{"compound": "pristine Mo(110) compared to a-HfO2 with a surface OH density of 6.7 per nm²", "system": "initial uptake of MoCl5 after the inhibitor butylphosphonic acid (100 Pa; a layer with a one-molecule gap in each cell wherever it stays), at 10 Pa precursor", "method": "transition-state theory on r²SCAN+rVV10 (no better than guessing on published processes)", "remark": "this method missed its lab check on sticking probabilities; first steps on ideal surfaces, not a film's selectivity; one patch of a glass that a learned potential made; this approach missed its lab check on selectivity; uptake on HfO2 is rough", "log10 of the uptake rate on Mo(110) over that on HfO2 (250 °C)": 0.0}
{"compound": "bare W(110)", "system": "bis(tert-butylimido)bis(dimethylamido)molybdenum adsorbed on a full inhibitor layer of acetylacetone (enol) (bound by Hacac → C5H7O2* + ½ H2; 2.7 per nm²), 1.48 nm² cell, gas at 10 Pa", "method": "transition-state theory on optB88-vdW//r²SCAN+rVV10", "remark": "not checked against measurements; with estimated vibrations", "log10 of the equilibrium fractional coverage by the intact molecule, ignoring reactions (250 °C)": -6.3}
{"compound": "cubic scandium trialuminide", "space_group": "Pm-3m", "system": "substrate-free layer, 3.07 nm thick, parallel to the (111) plane, thickness: 13 atomic layers, adsorbate: N (ordered, top side only), coverage: 3.5 atoms/nm²", "method": "PBEsol on rescaled r²SCAN geometries", "density of states at the Fermi level (per atom of the conductor) [states/(eV atom)]": 0.330}
{"compound": "gas-phase dissociative electron attachment e⁻ + SnMe(OH) → Sn(OH) + CH3⁻", "method": "B2GP-PLYP-D3(BJ)//ωB97X-D3(BJ)", "remark": "not checked against measurements", "thermochemical threshold energy at 0 K [eV]": 2.46}
{"compound": "clean (100) surface of TiN", "system": "N atom (bonded to N and C, and to Ti of the surface) of intact adsorbed benzotriazole, 0.86 nm⁻² coverage", "method": "r²SCAN+rVV10", "bond length N-N [Å]": 1.34, "bond length N-C [Å]": 1.36, "bond length N-Ti (to the surface) [Å]": 2.21, "height above the adsorbate-free surface's top heavy atom [Å]": 2.0}
{"compound": "a-In-Zn-O (cation ratio In:Zn = 5:1)", "system": "In atom (bonded to 6 O; 2.56 Å from the defect) at an O vacancy holding two H (charge +2; as one H on metal and a hydroxyl; the missing O was bonded to 3 In; nearest metals In at 2.1 Å, In at 2.1 Å, In at 2.3 Å, In at 3.4 Å and In at 3.6 Å)", "method": "r2SCAN", "remark": "such values missed their lab check, which had only other elements; a learned potential made the glass; includes a lasting rearrangement of the glass", "quadrupole coupling C_Q of ¹¹⁵In [MHz]": -111, "field-gradient asymmetry η": 0.54}
{"compound": "Al_Si in RhSi(011) (MnP type, Si termination, depth 4.2 Å)", "system": "indexed with b < a < c", "method": "rev-vdW-DF2", "height of Al above the clean surface's top atoms [Å]": -4.24, "displacement of Al from the lattice site [Å]": 0.04, "distance from Al to the nearest Rh [Å]": 2.46, "distance from Al to the nearest Si [Å]": 2.67, "Bader charge of Al [e]": 1.89, "largest displacement of a host atom [Å]": 0.08}
{"compound": "a-Si3N4 slab terminated by NH2 (4.3 nm⁻²) and NH (4.3 nm⁻²)", "system": "tricarbonyl(1,3-cyclohexadiene)ruthenium adsorbed on a full inhibitor layer of acetylacetone (enol) (bound by Hacac + NH2* → C5H7O2* + NH3; 3.4 per nm²), less one molecule per cell,, 1.16 nm² surface unit cell", "method": "r²SCAN+rVV10", "remark": "not checked against measurements; one patch of a glass that a learned potential made; the slab has a lower form", "molecular adsorption energy (negative if bound) [eV]": -0.79}
{"compound": "perovskite SrTiO3 with 4 Sr replaced by La and 4 Ti by Sc in a supercell of 8 formula units", "system": "single stress-free SQS cell, P1", "method": "PBEsol", "remark": "not checked against measurements", "lowest zone-center optical phonon (40-atom cell, no LO-TO splitting) [cm-1]": 64, "highest zone-center optical phonon (40-atom cell, no LO-TO splitting) [cm-1]": 752}
{"compound": "bare monoclinic HfO2(-111)", "system": "surface Hf atom (bonded to 6 O, and to F of the adsorbate; 1.1 Å below the adsorbate-free surface's top heavy atom) beside intact adsorbed hexafluoroacetylacetone (enol), coverage 0.76 per nm²", "method": "HSE06 ΔSCF on r²SCAN+rVV10 geometries", "remark": "its lab check passed, but had no case like this; its calibration, in a metal, may not carry over; at best metastable, as a reacted form is lower; less sure for a transition metal in a compound", "core-level Hf 4f7/2 binding energy (from the vacuum level of the adsorbate-free surface, calibrated to one measured line) [eV]": 21.72}
{"compound": "Al(CH3)3Cl adsorbed on Cu(111)", "method": "rev-vdW-DF2", "remark": "this method missed its lab check", "formation energy (against Al(s), CH4(g), HCl(g) and H2(g)) [eV]": 0.29}
{"compound": "tetragonal copper dialuminide", "space_group": "I4/mcm", "system": "off-center substitutional Cl at the Cu site", "method": "PBEsol + defect scattering theory", "remark": "not checked against measurements", "residual resistivity in the dilute limit (averaged over directions) [μΩ cm per at.%]": 12.3}
{"compound": "O vacancy decorated with 2 H atoms near the amorphous Al2O3/amorphous InGaZn4O7 interface", "system": "in the amorphous Al2O3, 1.9 Å away from interface 1", "method": "HSE06", "remark": "one site in one model; not checked against measurements", "binding energy (positive if bound) relative to 2 free H atoms (charge 0 before and after) [eV]": 5.64}
{"compound": "wurtzite GaN with Li on 12.5% of the cation sites and Hf on 25% of the cation sites", "system": "stress-free, one quasi-random Ga30Hf12Li6N48 cell", "method": "PBEsol", "remark": "the same calculation in r2SCAN+rVV10 missed its lab check", "optical permittivity perpendicular to c": 6.27, "optical permittivity along c": 6.67}
{"compound": "low-density a-InGaZnO4 (ρ = 4.75 g/cm³)", "system": "Ga atom (bonded to 4 O; 3.05 Å from the defect) at interstitial H (charge +1; as a hydroxyl; nearest metals In at 2.6 Å, In at 2.6 Å, In at 3.0 Å, Ga at 3.0 Å and Zn at 3.3 Å)", "method": "r2SCAN", "remark": "not checked against measurements; a learned potential made the glass; without the cell's charged background, about 0.2 eV higher per unit of positive charge; with the core hole its sign may differ", "initial-state Ga 1s binding-energy shift (relative to its element's mean in the defect-free film) [eV]": 0.02, "initial-state Ga 1s binding-energy shift (relative to the same atom without the defect) [eV]": 0.18}
{"compound": "cubic diamond (carbon)", "system": "H_C, defect charge +1, H in a relaxed off-site position, scattering by free carriers excluded, 1e20 defects per cm³", "method": "PBEsol (partly with r²SCAN force constants) + T-matrix and Boltzmann transport", "remark": "the same calculation in r2SCAN missed its lab check on dopants that give free carriers; from a small supercell, whose images affect the defect strongly", "lattice thermal conductivity at 300 K (free paths limited by boundaries to 20 nm) [W/(m K)]": 61.6, "lattice thermal conductivity at 300 K (free paths limited by boundaries to 100 nm) [W/(m K)]": 158, "lattice thermal conductivity at 300 K (free paths limited by boundaries to 1000 nm) [W/(m K)]": 326}
{"compound": "N-doped amorphous In-Zn-O (one N_O, In:Zn = 1:1)", "system": "oxygen site, original nearest neighbors: Zn 1.95 Å, In 2.05 Å, In 2.11 Å", "method": "r2SCAN", "remark": "a learned potential made the glass; not checked against measurements, and a related check on crystals missed; the RPA puts such levels lower in energy; one site in one model", "transition level below conduction band (+1/-1) [eV]": 0.13}
{"compound": "bare (0001) face of ruthenium", "system": "full inhibitor layer of pentanenitrile (bound by BuCN → C5H8N* + ½ H2), A = 1.57 nm², θ = 2.5 molecules nm⁻²", "method": "r²SCAN+rVV10", "diameter of the widest opening once the most weakly held molecule is removed [Å]": 4.7, "fraction of the surface covered by the molecules' van der Waals spheres": 0.85, "diameter of the widest opening [Å]": 2.6, "mean height of the molecules' top atoms above the surface [Å]": 4.1}
{"compound": "Ge-terminated Si(001)-(2×1), clean apart from the reaction site, with Ge as the top atomic layer", "system": "reaction AsH2* → AsH* + H* (decomposition of an adsorbed fragment; the group's H moves to a surface Ge atom that is three or more bonds from its site, and its As atom bonds to a surface Ge atom that is two bonds from its site) at the two atoms of one dimer (Ge-AsH2 and Ge-H), surface cell area 2.36 nm²", "method": "rev-vdW-DF2//r²SCAN+rVV10", "remark": "not checked against measurements", "reaction energy (to the product, at the best site found) [eV]": -0.26}
{"compound": "initially unpassivated aluminum (111) surface with sulfur adsorbed to an areal density of 4.8 atoms/nm²", "system": "surface unit cell of 0.83 nm²", "method": "rev-vdW-DF2//r²SCAN+rVV10", "remark": "r2SCAN+rVV10 missed its lab check on level shifts", "work function [eV]": 4.81, "change in work function from the unmodified surface [eV]": 0.57}
{"compound": "Σ25 (710)[001] symmetric tilt grain boundary in bcc Ta", "method": "r2SCAN", "shortest Ta-Ta distance [Å]": 2.63}
{"compound": "butanal adsorbed on amorphous SiO2 with 4.1 Si-CH3 per nm²", "system": "coverage 0.69 per nm², reacted: C5H11O (with CH3 from the surface, on Si)", "method": "rev-vdW-DF2//r²SCAN+rVV10", "remark": "not checked against measurements; one small patch, and a learned potential made the glass; other products may be lower", "reactive adsorption energy from the gas (negative if exothermic) [eV]": -1.82}
{"compound": "amorphous Si2N2O surface with 1.7 NH2/nm², 3.4 OH/nm² and 3.4 NH/nm²", "system": "etch step (*NH)(*O)SiF2 + H2O(g) → (*NH)SiF2(OH) + *OH (H2O breaking the Si-O back bond; once the site has reacted with 1 HF), at the Si that starts bonded to F at 1.58, F at 1.60, O at 1.62 and N at 1.68 Å, whose 1.62 Å bond breaks, 1.18 nm² cell", "method": "transition-state theory on rev-vdW-DF2//r²SCAN+rVV10", "remark": "r2SCAN+rVV10 missed its lab check on barriers; a higher saddle may lie on the way; its edge-sharing tetrahedra may be unusually reactive; one patch of a glass that a learned potential made; one site of one small amorphous model; the surface is metastable, as it has a lower form", "log10 of the rate of crossing the barrier in s⁻¹ (from the gas at 1 Torr, per free site, 25 °C)": -15.5, "log10 of the rate of crossing the barrier in s⁻¹ (from the gas at 1 Torr, per free site, 250 °C)": -8.2, "log10 of the rate of crossing the barrier in s⁻¹ (from the gas at 1 Torr, per free site, 600 °C)": -4.2, "log10 of the rate constant of crossing the barrier in s⁻¹ (from the adsorbed state, 25 °C)": -11.8, "log10 of the rate constant of crossing the barrier in s⁻¹ (from the adsorbed state, 250 °C)": -1.7, "log10 of the rate constant of crossing the barrier in s⁻¹ (from the adsorbed state, 600 °C)": 3.7}
{"compound": "the aqueous conversion of [Ag(C6H5N3)(H2O)3]⁺ (tetrahedral, singlet, ligand bound by 1 ring N, protonated at ring N) to [Ag(C6H5N3)(H2O)]⁺ (linear, singlet, ligand bound by 1 ring N, protonated at ring N)", "system": "balanced by liquid water; ligand, in any protonation state: benzotriazole", "method": "ωB97M-V/SMD//B3LYP-D4 with 12 explicit outer waters and a learned potential's vibrations", "remark": "not checked against measurements; unsure by about 10 kJ/mol", "standard Gibbs energy change at 25 °C [kJ/mol]": 12.0}
{"compound": "electron-induced dipolar dissociation of gaseous SbHF into H⁻ and SbF⁺", "method": "PBE0-D3(BJ)//ωB97X-D3(BJ)", "remark": "not checked against measurements", "thermochemical threshold energy at 0 K [eV]": 10.58}
{"compound": "V-doped 2H-WS2 (P63/mmc) with 2% of W sites substituted (3.7×10²⁰ cm⁻³)", "system": "layered bulk crystal, periodically repeated neutral dopants, lattice parameters fixed at the undoped r2SCAN+rVV10 values", "method": "r²SCAN on r²SCAN+rVV10 geometries", "remark": "the same calculation in HSE06 missed its lab check", "change from spin-orbit coupling in the optical effective mass (undoped host with as many holes in rigid bands) [%]": 0.0}
{"compound": "an O vacancy with added NH near the interface of amorphous Al2O3 on amorphous InGa3Zn2O8", "system": "0.7 Å into the amorphous Al2O3 from interface 1", "method": "r2SCAN", "remark": "one site in one model; a metastable level in HSE06; the glass itself may hold the carrier; includes a wider rearrangement of the stack; the same calculation in HSE06 missed its lab check", "transition level above valence band of amorphous InGa3Zn2O8 (+2/+1) [eV]": 1.33}
{"compound": "subsurface interstitial H under the Ir(111) surface", "system": "the most weakly bound atom of an adsorbed layer of 15.5 H atoms/nm² (9 per cell), with the others left on the surface, most stable site up to 2.15 Å deep", "method": "rev-vdW-DF2", "height of H above the clean surface's top atoms [Å]": -0.52, "distance from H to the nearest Ir [Å]": 1.79, "distance from H to the nearest other H of the layer [Å]": 2.25, "Bader charge of H [e]": -0.06}
{"compound": "CuAu-ordered GaAlAs2", "space_group": "P-4m2", "system": "Ru on Ga's site, an ordered alloy", "method": "HSE06", "distance from the Ru atom to its nearest neighbour, As (charge +1) [Å]": 2.37, "displacement of the Ru atom from the lattice site (charge +1) [Å]": 0.04, "distance from the Ru atom to its nearest neighbour, As (charge 0) [Å]": 2.39, "displacement of the Ru atom from the lattice site (charge 0) [Å]": 0.03, "distance from the Ru atom to its nearest neighbour, As (charge -1) [Å]": 2.40, "displacement of the Ru atom from the lattice site (charge -1) [Å]": 0.03}
{"compound": "3C-carborundum", "space_group": "F-43m", "system": "O_C, spin-1/2 defect in the +1 charge state, nearly tetrahedral (Td) symmetry, 3C host", "method": "HSE06", "remark": "the cell is far too small for this state", "net spin on all the C atoms [electrons]": 0.20, "net spin on all the O atoms [electrons]": 0.02, "net spin on all the Si atoms [electrons]": 0.78}
{"compound": "an isolated pair of neutral Rb and Ta atoms", "system": "lowest electronic state found, classical scattering by the repulsive part of the potential, by centre-of-mass energy", "method": "scalar-relativistic PBE0", "remark": "not checked against measurements", "momentum-transfer cross section (at 100 eV) [Å²]": 5.13, "momentum-transfer cross section (at 300 eV) [Å²]": 3.24, "momentum-transfer cross section (at 1000 eV) [Å²]": 1.81, "momentum-transfer cross section (at 3000 eV) [Å²]": 1.00}
{"compound": "reactant-complex minimum on the gas-phase potential energy surface for the oxidative addition PtCl2(CO) + HCl → PtHCl3(CO)", "system": "in the singlet electronic state", "method": "ωB97X-D3(BJ)", "Cl-H distance (bond that the reaction breaks) [Å]": 1.30, "Cl-H Mayer bond order (bond that the reaction breaks)": 0.90, "Pt-Cl distance (bond that the reaction forms) [Å]": 2.40, "Pt-Cl Mayer bond order (bond that the reaction forms)": 0.44, "Pt-H distance (bond that the reaction forms) [Å]": 2.73, "Pt-H Mayer bond order (bond that the reaction forms)": 0.00}